Simulation summary

PbPt2O6 (P-31m), temperature: 300, grain: 50 | Boltzmann equation in PET-MAD, on a structure that the potential relaxed and DFT didn't | direction-averaged κL for 50 nm grains at room temperature from the phonon BTE with an MLIP: 5.09 W/mK
ordered SbTe0.5S2.5 (Cmcm), (100)-oriented surface | r2SCAN+rVV10 | IP: 5.53 eV
Sc2HfTaCN3 (P4mm) | DFT (r2SCAN) | volume per atom: 11.3 A^3/atom
LaCuC2 (Amm2) | DFT-PBEsol | calculated band-gap energy: 0.00 eV
LaNb3S6 (P6322) | r2SCAN+rVV10 | mass per unit volume: 4.76 g/cc | decomposition energy (negative if stable): 13 meV per atom | cohesive energy of the solid: 5.97 eV/atom
Sn3As2Se (Immm) | DFT (r2SCAN) | B0: 65 GPa
CrMn4Cu2Al5Si6 (P4mm) | DFT (r2SCAN) | E_form: -0.26 eV/atom
CuBe2CoO4 (P-3m1), temperature: 300, mass of: Co, mass: 27.0 | Boltzmann equation in r2SCAN+U, with Co's mass set to 27 | orientation-averaged phonon thermal conductivity at room temperature from the Boltzmann transport equation using r²SCAN+U and a modified mass for one element: 125.67 W/mK | largest principal value of the r2SCAN+U BTE lattice thermal conductivity tensor at room temperature after mass substitution on one element: 158.42 W/mK | lattice thermal conductivity along the least conductive direction at room temperature (BTE, r2SCAN+U, atomic mass of one element modified): 60.18 W/mK | ratio of highest to lowest directional lattice thermal conductivity at room temperature from the Boltzmann transport equation with r2SCAN+U and a modified atomic mass for one element: 2.63 | directionally averaged lattice thermal conductivity of the isotopically pure crystal at room temperature from the Boltzmann transport equation using r²SCAN+U, with an altered atomic mass for one element: 128.51 W/mK | mean relative phonon linewidth at room temperature (BTE, r2SCAN+U, one element's mass changed): 0.45 %
CuAlOSe (P4/nmm) | DFT (r2SCAN) | bandwidth of hyperbolic dispersion: 0.11 eV | CIELAB chroma: 4 | L* colour parameter: 68 | CIELAB red–green component: 1 | b* (yellowness/blueness): -4 | lowest plasma energy ħω_p over all polarisations: 0.99 eV
Ti6Fe15Si7 (R-3) | DFT (r2SCAN) (remark: the magnetic order is undecided) | largest site-resolved magnetic moment: 2.92 μ_B | spontaneous magnetization: 0.15 T | absolute DOS spin polarization at EF: 100 % | energy gain of the FM state over the most stable alternative spin configuration: -1 meV per magnetic atom
Bi2In2Te5 (P-3m1) | vdW-DF-cx | E_form: -0.20 eV/atom
CoCu2Al7 (I4/mmm) | DFT (r2SCAN) | E_form: -0.20 eV/atom
HfOCl2 (Immm) | r2SCAN+rVV10 | mass per unit volume: 5.12 g/cc | decomposition energy (negative if stable): 169 meV per atom | cohesive energy of the solid: 5.67 eV/atom
KNaCaSiS4 (I212121) | hybrid DFT (HSE06) | calculated minimum direct band gap: 3.93 eV | mass per unit volume: 2.30 g/cc | decomposition energy (negative if stable): 27 meV per atom
TiAuTl (F-43m) | DFT (r2SCAN) | magnetization M: 0.00 μ_B/atom
LiMg6Ga3 (P63mc), wavelength: 300, thickness: 10 | PBEsol, for the best-conducting or the mean polarisation | first plasmon energy Ep (best-conducting or mean polarisation): 11.84 eV
InGeS3 (P-31m) | ensemble Monte Carlo (on r2SCAN's valleys corrected by HSE06) | mean electron velocity over the first 50 nm of travel (E = 100 kV/cm): 1.99 10⁷ cm/s | electron drift velocity vd at E = 100 kV/cm: 1.15 10⁷ cm/s
RbPd2Te3 (R-3m) | r2SCAN+rVV10 | shear modulus: 13 GPa | tensile modulus: 33 GPa
Tl2SnTeS2 (Cmcm) | r2SCAN+rVV10 | volume per atom: 29.9 A^3/atom
Ti2MoCu (P4/mmm), (001)-oriented surface | DFT (r2SCAN) | surface energy γ: 1.85 J/m^2
Zr2ReCN (P4/nmm) | DFT-PBEsol | B0: 276 GPa
ordered InSb0.75P0.25 (Pmm2), (110)-oriented surface | r2SCAN+rVV10 | surface energy γ: 0.66 J/m^2
RbTe2O6 (C2/m) | DD-r2SCANH with spin-orbit coupling | energy by which the lowest direct gap exceeds the band gap with the DD-r2SCANH functional: 0.10 eV
delafossite LuAgO2 | DFT (r2SCAN) | mass per unit volume: 8.38 g/cc | decomposition energy (negative if stable): -4 meV per atom | cohesive energy of the solid: 5.69 eV/atom